When a gallium dopant on a silicon site (next to 2 C) in Si<sub>3</sub>CGe<sub>2</sub> in Imm2 (doped with 16.7% gallium, biaxially strained by +1.6% in the ordered crystal's own (001) plane) is calculated with GFN1-xTB (tight binding), the DOS near E<sub>F</sub> (about ±0.4 eV) is 0.245 states/eV per atom.
We ran r2SCAN on a scandium dopant on a niobium site (site 1 of 2) in Ta<sub>3</sub>Nb<sub>2</sub>VC<sub>3</sub> in P3m1 (substitution level 1/8) and found that its DOS near E<sub>F</sub> (about ±0.4 eV) is 0.402 states/eV per atom.
When Nb<sub>2</sub>CN in Imm2 is calculated with LDA, the DOS near E<sub>F</sub> (about ±0.4 eV) is 0.501 states/eV per atom.
When a tungsten dopant on a zirconium site in ZrTi<sub>3</sub>Si<sub>4</sub> in Pm (substitution level 1/4) is calculated with vdW-DF-cx, the DOS near E<sub>F</sub> (about ±0.4 eV) is 0.398 states/eV per atom.